When WMo2VS8 (Pmm2) is calculated with DFT-PBE, the mean density of states in a window of roughly ±0.4 eV centred on E_F is 0.244 states/eV per atom.
We ran DFT-r2SCAN on NbTi3O8 (P2/m) and found that its mean density of states in a window of roughly ±0.4 eV centred on E_F is 0.329 states/eV per atom.